Simulation summary

crystal	symmetry	system	method	remark	result
Pt on W's site in amorphous W2N	-	mean over sites	RPBE on r2SCAN geometries	not checked against measurements; a learned potential made the glass; some hops end in hardly any well; some hops differ from the host atom's; sites were chosen for an easy hop of the host's atom	activation energy of the vacancy hop relative to that of W itself (difference in barriers minus vacancy binding) -0.88 eV
amorphous In-Ga oxide (In:Ga = 1:5)	-	O atom (neighbours Ga at 1.80 Å (which has 4 O), Ga at 1.90 Å (5 O), In at 2.18 Å (6 O)), defect-free, quenched sample 4, 1 eV broadening, energy scale calibrated to ZnO's measured peak	r2SCAN with a full core hole	such values missed their lab check; a learned potential made the glass	photon energy at which the O K-edge absorption cross section first reaches 0.25 Mb 532.64 eV; intensity-weighted mean energy of the O K-edge absorption (528–548 eV) 538.74 eV; E_peak (O K-edge XAS, peak 1 of 2) 534.2 eV; O K-edge XAS peak position (peak 2 of 2) 542.0 eV
unsupported 8-cation-layer HfO₂ (1̄01) slab cleaved from the monoclinic P21/c phase	-	with 3 HCl taken up on each face per 35 Å² cell	r2SCAN+rVV10	not checked against measurements	surface stress f along the 5.18 Å cell axis (f > 0 for tension) 0.18 N/m; diagonal component of the surface stress tensor perpendicular to the 5.18 Å lattice vector (tension taken as positive) 0.25 N/m
wurtzite InN	-	iridium substituting for indium	DD-RSH-CAM	this method missed its lab check	highest stable defect charge state 2 e; minimum stable charge state 0.00 e
amorphous Ga-Zn oxide (Ga:Zn = 1:5)	-	Zn atom (bonded to 4 O; 3.31 Å from the defect) at interstitial H (charge -1; as H on metal; nearest metals Zn at 1.6 Å, Ga at 2.6 Å, Zn at 2.7 Å, Zn at 3.0 Å and Ga at 3.0 Å)	LAK on r2SCAN geometries	such values missed their lab check; a learned potential made the glass; usually not the lowest form at this charge; includes a lasting rearrangement of the glass	C_Q (e²qQ/h) of ⁶⁷Zn 16.5 MHz
clean TiC(100) surface	-	ordered monolayer of the thiol C4H10S (R-SH → RS* + ½ H2, R = butyl), 5.36 molecules per nm², 1 per cell	r2SCAN+rVV10 on rev-vdW-DF2 geometries	not checked against measurements	reaction energy per molecule relative to the uncoated surface and gas-phase molecules (negative = favorable) -0.93 eV; work function of the bare surface 4.54 eV
W adatom on freestanding 1L-WSe₂ (2H, biaxial strain ε = +4%)	-	-	rev-vdW-DF2	-	lowest-energy charge state for a mid-gap Fermi level 0.00 e
perovskite SrTiO3 with 4 Ba for Sr and 4 Zr for Ti in 8 formula units	-	one quasi-random cell, stress-free, space group P1, pseudocubic axes a ≤ b ≤ c, single domain at 0 K and fixed strain	r2SCAN+rVV10 with PBEsol's Born charges and ε∞	this method missed its lab check; the cell is polar, so this may be a frozen ferroelectric's response; omits the quantum motion that keeps real SrTiO3 non-polar	mean static dielectric constant ε_0 60.8; static k-value in the a direction 63.2; ε_b(0) 63.2; static permittivity parallel to the c axis 56.1
AlH(CH₃)₂ on Al/Co-terminated CoAl(110) with 14.3 preadsorbed Al atoms/nm²	-	0.91 nm² cell	RPBE//rev-vdW-DF2	the same calculation in rev-vdW-DF2 missed its lab check on clean surfaces; it may split as it lands	adsorption energy (negative values indicate binding) -1.20 eV
wurtzite GaN	P6₃mc, #186	calcium substituting for gallium complexed with hydrogen in an interstitial position, charge +1, spin 1/2, about C1 symmetry, nucleus: N with 4 Ga at 1.92 to 1.96 Å, 2.92 Å from the atom with the most spin	PBEsol on HSE06 geometries	-	¹⁴N isotropic hyperfine coupling constant 1.60 MHz; dipolar hyperfine coupling T of ¹⁴N (A∥ = A_iso + 2T) 3.20 MHz; e²Qq/h (¹⁴N) 0.26 MHz; atomic spin population (Voronoi partitioning) 0.060 electrons
diamond(100)(2×1) with each dimer atom capped by one H	-	etch step (*C)2(*CH)CH + F2(g) → (*C)2CHF + *CHF (F2 breaking the C-C dimer bond), 1.01 nm² cell	rev-vdW-DF2//r2SCAN+rVV10	not checked against measurements	energy of the product relative to the separated reactants -2.02 eV; reaction energy relative to the separated reactants, at the most favorable site found -2.56 eV
gas-phase dissociative ionization e⁻ + SeCl(NEt2) → Se(NEt2)⁺ + Cl + 2 e⁻	-	-	PBE0-D3(BJ)//ωB97X-D3(BJ)	not checked against measurements	thermochemical onset at 0 K 10.09 eV
a-In–Ga–Zn–O with cation ratio In:Ga:Zn = 10:1:1	-	O atom (bonded to 3 In and 1 Ga; 2.74 Å from the defect) at an O vacancy holding two H (charge +2; as one H on metal and a hydroxyl; the missing O was bonded to 2 Ga and 1 Zn; nearest metals Ga at 1.8 Å, Zn at 1.9 Å, Ga at 2.8 Å, Ga at 3.2 Å and In at 3.5 Å)	r2SCAN	not checked against measurements; a learned potential made the glass; without the cell's charged background, about 0.2 eV higher per unit of positive charge; with the core hole its sign may differ	initial-state ΔBE(O 1s) vs. the O mean in the defect-free film 0.39 eV; O 1s binding energy shift without final-state effects, relative to the same atom in the absence of the defect 0.01 eV
Al	Fm3̄m, #225	vacancy-mediated migration of tungsten, on Al's site, paired with a vacancy of Al	RPBE on r2SCAN geometries	not checked against measurements	activation energy for migration in three dimensions 2.38 eV; maximum saddle-point energy of the dopant-moving jumps, with the lowest dopant–vacancy pair as zero 2.38 eV; binding energy of the solute–vacancy pair (positive values mean binding) 0.03 eV
Si dangling bond (backed by two Si and one O) with Al in place of the Si near the interface of HfO2/SiO2 on Si(001)	-	0.5 Å into the Si from interface 4, the lower (001) face of Si against SiO2	TASK	one site in one model; one charge is only metastable; the same calculation in HSE06 missed its lab check	E(0/-1) − E_V, with E_V of Si 1.25 eV
WO₃	P2₁/c, #14	platinum substituting for tungsten	G₀W₀@r2SCAN + r2SCAN relaxation energies	spin-orbit coupling matters here, and is left out; less sure for a partly filled d or f shell; the host's gap is unsure; not converged with the cell's size; not checked against measurements	E(−1/−2) - E_VBM 1.38 eV